Calculated properties

## third TS of the aqueous GaCl2(H2O)-PH2 + HBr reaction (Ga-P bond-breaking pathway, cluster model of GaP), 3 further explicit waters, etchant at 1 mol/L, its parts already together, a path on which the metal first binds the new group; at this point: Ga-P breaks
B3LYP-D4/C-PCM results
r(Ga–P_leaving): 3.059 Å
imaginary-mode frequency νi (magnitude): 73 cm^-1

## gaseous PbOCl2, name: dichlorooxolead
binary-encounter-Bethe (BEB) theory on Hartree-Fock orbitals with an ωB97M-V threshold results
remark: not checked against measurements; too low, as an outer core shell is left out
total electron ionization cross section at 12 eV: 0.215 Å²
total electron ionization cross section at 15 eV: 1.20 Å²
total electron ionization cross section at 20 eV: 3.80 Å²
total electron ionization cross section at 30 eV: 7.29 Å²
total electron ionization cross section at 50 eV: 10.2 Å²
total electron ionization cross section at 70 eV: 10.7 Å²

## As replacing Si at the commensurate interface of B20 CoSi(001) with O-terminated α-quartz SiO2(0001), most stable site, solute coverage 1 atom per 1.54 nm², 8:7 coincidence cell, 0° rotation, SiO2 strained 2.9% and 1.8%
r2SCAN results
remark: an idealized interface, with no sites tried inside the SiO2; the partner has distorted; the host has moments that may be an artifact; the interface was relaxed in a higher electronic state
closest As-Co separation at the solute atom: 2.33 Å
closest As-Si separation at the solute atom: 2.62 Å
closest As-O separation at the solute atom: 2.98 Å
q_Bader of the As solute: -0.18 e
volume of the Voronoi polyhedron around the As solute: 17.5 Å³

## P–Pb pair (neutral atoms, isolated), ΔE = E_pair − ΣE_atom, lowest electronic state identified
scalar-relativistic MP2 results
remark: not checked against measurements; lacks spin-orbit coupling, which matters here
two-body interaction energy at 1 Å separation: 146.7 eV
two-body interaction energy at 1.1 Å separation: 94.80 eV
two-body interaction energy at 1.2 Å separation: 62.10 eV
two-body interaction energy at 1.3 Å separation: 40.70 eV
two-body interaction energy at 1.4 Å separation: 26.29 eV
two-body interaction energy at 1.5 Å separation: 16.44 eV

## YAP (YAlO3)
HSE06 on r²SCAN+rVV10 geometries results
calculated energy band gap: 7.38 eV

## the gas-phase dissociative ionization e⁻ + HfCl4(OMe2) → HfCl3(OMe2) + Cl⁺ + 2 e⁻
B2GP-PLYP-D3(BJ)//ωB97X-D3(BJ) results
remark: not checked against measurements
Eth (thermochemical, 0 K): 18.07 eV

## beta-Si3N4, N vacancy paired with a Si-on-N antisite defect, 3-fold Si-coordinated N site (mean distance 1.73 Å) and 3-fold Si-coordinated N site (mean distance 1.74 Å), total magnetic moment 1 μB for q = +3 and 0 μB for q = +2
HISS + one-dimensional multiphonon theory with HSE06 coupling results
remark: the pair isn't bound at some charges; the repulsion is overstated; such values missed their lab check badly, and real capture can be far faster
hole capture cross-section σp at 300 K via direct multiphonon emission, defect charge q = +2 before capture: 3.2e-22 cm²

## non-crystalline Al2O3, one Ar atom
rev-vdW-DF2 on r²SCAN+rVV10 geometries results
remark: not checked against measurements; a learned potential made the glass; in some cells the gas only turns or shifts at the saddle, or a lower path may be missing
5-cell median of the bottleneck energy on the easiest permeation path through the glass, relative to the permeant in vacuum: 4.74 eV

## antipolar orthorhombic (Pbca) HfO2 with La on 12.5% of the cation sites, Ce on 6.25% of the cation sites and compensating vacancies on 3.12% of the O sites, stress-free, one quasi-random Hf26La4Ce2O62 cell
r2SCAN results
remark: not checked against measurements
pseudocubic lattice parameter, shortest axis: 5.115 Å
intermediate pseudocubic lattice constant: 5.181 Å
longest pseudocubic lattice constant: 5.305 Å

## single adatom of Ru at a step of type A (square microfacet) on Ru(0001), its edge row having Ag in every third site
transition-state theory on RPBE with PBEsol's prefactor results
remark: the same calculation in r2SCAN+rVV10 missed its lab check on barriers; the adatom is metastable, as it's lower once it enters or rearranges the surface; the added element's arrangement is assumed
hopping rate per path for step descent at 25 °C: 0.068 s⁻¹
hopping rate per path for step descent at 100 °C: 40 s⁻¹
hopping rate per path for step descent at 250 °C: 57000 s⁻¹
hopping rate per path for step descent at 400 °C: 3.2e+06 s⁻¹

## (10-10)-oriented 180° domain wall in Al0.796La0.204N with the wurtzite structure, IDB* boundary (zigzag), random-alloy model with 216 sites, one configuration only
PBEsol on r²SCAN+rVV10 geometries results
remark: not checked against measurements
domain wall energy: 136 mJ/m²
mean Eb for domain wall motion by one step, wall kept flat: 442 mJ/m²

## a-SiO2 (normal density, bond-switching model), one NH3 molecule, at one cell's limiting aperture, a ring window of 7 Si and 7 O atoms, centered 2.33 Å from the closest atom of the undeformed glass, nearest contact H–O 1.99 Å
rev-vdW-DF2 on r²SCAN+rVV10 geometries results
remark: not checked against measurements; the glass is a bond-switching model
ETS − E_gas for permeation (TS: highest point of the easiest path through the glass, gas: free-gas reference state): 0.58 eV
diffusion activation energy ED (maximum along the most favourable pathway through the glass, measured from the most stable site): 1.35 eV